{"formula": "(0001)-oriented hexagonal La2O3 with a hydroxylated surface carrying 10.0 OH sites per nm²", "case": "Xe atom (no bond to the surface) of reacted XeF2 (split into Xe (with no bond to the surface) and 2 × F (on La)), coverage = 0.83/nm2", "xc": "PBEsol ΔSCF on r2SCAN+rVV10 geometries", "remark": "not checked against measurements; one of several forms of this termination; the surface is metastable, as it has a lower form; other products may be lower; a little less sure, as it converged slowly", "core-level Xe 3d5/2 binding-energy shift (relative to Xe bonded to 2 F in gaseous XeF2) [eV]": -4.86}